ωB97M-V/SMD//B3LYP-D4 gives Al–P bond cleavage in AlCl2(H2O)-PH2 (a cluster model of AlP) by HF in aqueous solution (explicit solvation by 3 further H2O, 1 mol dm⁻³ etchant, mechanism in which the metal first coordinates the new ligand) (remark: this method missed its lab check; includes the metal's uptake of water; the metal may hold too few waters) a reactant complex (RC) electronic energy relative to infinitely separated reactants of -51.5 kJ mol⁻¹, an electronic energy of the first transition state relative to the separated reactants (3 H transfers) of -46.7 kJ/mol, an electronic energy of the first intermediate relative to the separated reactants (with the bond whole and no new group other than water on the metal) of -137.3 kJ/mol, a TS2 electronic energy relative to separated reactants (Al-F bond forming, H transfer) of -77.5 kJ mol⁻¹, an IM2 electronic energy vs. isolated reactants (non-water ligand added to metal, target bond unbroken) of -164.4 kJ mol⁻¹ and an electronic energy ΔE of the third TS (rupture of the Al–P bond) measured from the isolated reactants of -162.6 kJ mol⁻¹.
ωB97M-V/SMD//B3LYP-D4 predicts that B-O bond cleavage in the borosilicate glass cluster model B(OH)F-OSi(OH)3 by HF together with H3PO4 in aqueous solution (reactants plus 3 explicit H2O, preformed etchant complex conc. 1 M, associative mechanism) (remark: this method missed its lab check) has a reactant complex (RC) electronic energy relative to infinitely separated reactants of -49.2 kJ mol⁻¹, an E_elec rel. to isolated reactants (TS1, B-F formation/H transfer) of -36.2 kJ mol⁻¹, an electronic energy of the first intermediate (adduct) relative to the separated reactants of -83.9 kJ mol⁻¹, a TS2 electronic energy (2 × H transfer, vs. free reactants) of -56.1 kJ mol⁻¹, an electronic energy of the second intermediate (adduct) relative to the isolated reactants of -92.5 kJ mol⁻¹ and a ΔE_elec of the product complex vs. separated reactants of -86.1 kJ mol⁻¹.
ωB97M-V/SMD//B3LYP-D4 predicts that the aqueous cleavage of the In-O bond of In(OH)2(H2O)-OSn(OH)3 (a cluster model of an oxide of In, Ga, Zn or Sn, such as IGZO or ITO) by water (neat H₂O, hydrolytic route, 3 added explicit H₂O) (remark: this method missed its lab check; includes the metal's uptake of water; the metal may hold too few waters; forms with a further bridge, which can be much lower, were left out) has a reactant complex (RC) electronic energy relative to infinitely separated reactants of -154.5 kJ mol⁻¹, a relative electronic energy of the In–O cleavage transition state (separated reactants as zero) of -109.8 kJ mol⁻¹ and a ΔE_elec of the product complex vs. separated reactants of -119.2 kJ mol⁻¹.
ωB97M-V/SMD//B3LYP-D4 gives the aqueous cleavage of the Sn-O bond of Sn(OH)3-OGa(OH)2(H2O) (a cluster model of an oxide of In, Ga, Zn or Sn, such as IGZO or ITO) by acid hydrolysis with H3O⁺ (with 3 extra water molecules treated explicitly, 1 mol L⁻¹ etchant, via hydrolysis) (remark: this method missed its lab check; includes the metal's uptake of water; the metal may hold too few waters; forms with a further bridge, which can be much lower, were left out) a reactant complex (RC) electronic energy relative to infinitely separated reactants of -165.4 kJ mol⁻¹ and a relative electronic energy of the Sn–O cleavage transition state (separated reactants as zero) of -120.4 kJ mol⁻¹.
ωB97M-V/SMD//B3LYP-D4 predicts that aqueous-phase scission of the germanium–silicon bond in Ge(SiH3)(OH)2-SiH3 (a molecular model for SiGe) by the OH⁻ ion (plus 4 explicit H2O, etchant conc. 1 M, proceeding associatively) (remark: this method missed its lab check) has a reactant complex (RC) electronic energy relative to infinitely separated reactants of -58.7 kJ mol⁻¹, an E_elec rel. to isolated reactants (TS1, Ge-O formation/H transfer) of -36.7 kJ mol⁻¹, an electronic energy of the first intermediate (adduct) relative to the separated reactants of -54.9 kJ mol⁻¹, an E_el(TS2, Ge–Si cleavage) − E_el(separated reactants) of -0.2 kJ mol⁻¹, a ΔE_el(separated reactants → IM2, bond broken and new group on the central atom) of -0.2 kJ mol⁻¹ and an electronic energy change from the separated reactants to transition state 3 (hydrogen transfer) of 15.4 kJ mol⁻¹.
ωB97M-V/SMD//B3LYP-D4 gives Sn–O bond cleavage in Sn(OH)2F-OSn(OH)3 (a cluster model of SnO2) by H3PO4 in aqueous solution (explicit solvation by 3 further H2O, 1 mol dm⁻³ etchant, mechanism in which the metal first coordinates the new ligand) (remark: this method missed its lab check; includes the metal's uptake of water; the metal may hold too few waters; forms with a further bridge, which can be much lower, were left out) a reactant complex (RC) electronic energy relative to infinitely separated reactants of -181.3 kJ mol⁻¹, an E_elec rel. to isolated reactants (TS1, Sn-O formation/H transfer) of -179.0 kJ mol⁻¹, an electronic energy of the intermediate (bond intact, new non-water ligand on the metal) relative to separated reactants of -236.8 kJ mol⁻¹ and a ΔE_elec of the product complex vs. separated reactants of -197.8 kJ mol⁻¹.
ωB97M-V/SMD//B3LYP-D4 predicts that the aqueous cleavage of the Zn-Se bond of Zn(OH)(H2O)2-SeH (a cluster model of ZnSe) by acid hydrolysis with H3O⁺ (3 further explicit waters, etchant at 1 mol/L, hydrolysis) (remark: this method missed its lab check; includes the metal's uptake of water; the metal may hold too few waters) has a reactant complex (RC) electronic energy relative to infinitely separated reactants of -125.8 kJ mol⁻¹, a relative electronic energy of the Zn–Se cleavage transition state (separated reactants as zero) of -78.7 kJ mol⁻¹ and a ΔE_elec of the product complex vs. separated reactants of -91.3 kJ mol⁻¹.
ωB97M-V/SMD//B3LYP-D4 gives the aqueous cleavage of the Si-O bond of SiF3-OSi(OH)3 (a cluster model of SiO2) by HF (2 further explicit waters, etchant at 1 mol/L, associative path) (remark: this method missed its lab check) a reactant complex (RC) electronic energy relative to infinitely separated reactants of -40.8 kJ mol⁻¹, an E_elec rel. to isolated reactants (TS1, Si-F formation/H transfer) of -33.3 kJ mol⁻¹, an electronic energy of the first intermediate (adduct) relative to the separated reactants of -65.0 kJ mol⁻¹, a TS2 electronic energy relative to separated reactants (Si-O bond forming, H transfer) of -26.6 kJ mol⁻¹, an electronic energy of the second intermediate (adduct) relative to the isolated reactants of -64.4 kJ mol⁻¹ and a ΔE_el(TS3, Si–O cleavage + H transfer) vs. separated reactants of -43.0 kJ mol⁻¹.
ωB97M-V/SMD//B3LYP-D4 predicts that aqueous acid attack by H3O⁺ on cluster-modeled SiO2 (Si(OSiH3)F2-OSiH3) with hydrolytic Si-O bond rupture (plus 6 explicit H2O, etchant conc. 1 M, proceeding associatively) (remark: this method missed its lab check; probably too high, as the hydronium must stay beside the bond) has a reactant complex (RC) electronic energy relative to infinitely separated reactants of -32.2 kJ mol⁻¹, an electronic energy of transition state 1 (silicon–oxygen bond formation) referenced to the infinitely separated reactants of -20.8 kJ mol⁻¹, an electronic energy of the first intermediate (adduct) relative to the separated reactants of -32.1 kJ mol⁻¹, a TS2 electronic energy (H transfer, vs. free reactants) of -25.6 kJ mol⁻¹, an electronic energy of the second intermediate (adduct) relative to the isolated reactants of -36.0 kJ mol⁻¹ and an electronic energy change from the separated reactants to transition state 3 (hydrogen transfer) of -16.0 kJ mol⁻¹.
ωB97M-V/SMD//B3LYP-D4 predicts that the aqueous cleavage of the Si-O bond of SiF3-OZr(OH)3 (a cluster model of a silicate of Zr) by water (helped by H3PO4) (3 further explicit waters, etchant at 1 mol/L, associative path) (remark: this method missed its lab check; includes the metal's uptake of water; the metal may hold too few waters; forms with a further bridge, which can be much lower, were left out) has a reactant complex (RC) electronic energy relative to infinitely separated reactants of -128.7 kJ mol⁻¹, an electronic energy of the first transition structure (Si–O formation accompanied by 2 H transfers) measured from the reactants at infinite separation of -92.9 kJ mol⁻¹, an electronic energy of the first intermediate (adduct) relative to the separated reactants of -135.4 kJ mol⁻¹, a TS2 electronic energy (H transfer, vs. free reactants) of -104.5 kJ mol⁻¹, an electronic energy of the second intermediate (adduct) relative to the isolated reactants of -121.4 kJ mol⁻¹ and an electronic energy ΔE of the third TS (rupture of the Si–O bond) measured from the isolated reactants of -92.1 kJ mol⁻¹.
ωB97M-V/SMD//B3LYP-D4 gives the aqueous cleavage of the Zn-O bond of Zn(OH)(H2O)2-OIn(OH)2(H2O) (a cluster model of an oxide of In, Ga, Zn or Sn, such as IGZO or ITO) by HF (3 further explicit waters, etchant at 1 mol/L, a path on which the metal first binds the new group) (remark: this method missed its lab check; includes the metal's uptake of water; the metal may hold too few waters; forms with a further bridge, which can be much lower, were left out) a reactant complex (RC) electronic energy relative to infinitely separated reactants of -111.7 kJ mol⁻¹ and an electronic energy of the second transition state relative to the separated reactants (Zn-O forms and Zn-O breaks) of -75.8 kJ/mol.
ωB97M-V/SMD//B3LYP-D4 predicts that Si–Ge bond cleavage in SiH2(GeH3)-GeH3 (a cluster model of SiGe) by HF in aqueous solution (plus 4 explicit H2O, etchant conc. 1 M, proceeding associatively) (remark: this method missed its lab check) has a reactant complex (RC) electronic energy relative to infinitely separated reactants of -26.2 kJ mol⁻¹, an electronic energy of the first transition structure (Si–F formation accompanied by 2 H transfers) measured from the reactants at infinite separation of 27.6 kJ mol⁻¹, an electronic energy of the first intermediate (adduct) relative to the separated reactants of 12.5 kJ mol⁻¹, an E_el(TS2, Si–Ge cleavage) − E_el(separated reactants) of 38.2 kJ mol⁻¹, an electronic energy change from the separated reactants to transition state 3 (hydrogen transfer) of 40.8 kJ mol⁻¹ and a ΔE_elec of the product complex vs. separated reactants of -88.7 kJ mol⁻¹.